Simulation summary

Calculations on a C atom (in a molecule with no bond to the surface; bonded to 2 H, C and Si) of intact adsorbed (3-aminopropyl)triethoxysilane on amorphous SiO2 with 4.1 Si-CH3 per nm² (coverage 0.69 per nm²) with r²SCAN+rVV10 (remark: one small patch, and a learned potential made the glass) yield a minimum bond distance r_min(C–H) of 1.09 Å, a max. C-H bond distance of 1.10 Å, a d_C-C of 1.54 Å, a bonded C–Si distance of 1.85 Å and a height above the topmost non-hydrogen atom of the adsorbate-free surface of -0.7 Å.